With LAK on r2SCAN geometries, we obtain for an O atom (bonded to 2 Ga and 1 Zn; 3.00 Å from the defect) at an O vacancy (charge 0; the missing O was bonded to 1 In, 1 Ga and 2 Zn; nearest metals Ga at 1.5 Å, Zn at 1.7 Å, In at 2.3 Å, Zn at 2.6 Å and Zn at 3.3 Å) in amorphous InGaZnO4 (a-InGaZnO4) (remark: such values missed their lab check; a learned potential made the glass) a ¹⁷O C_Q of 5.68 MHz.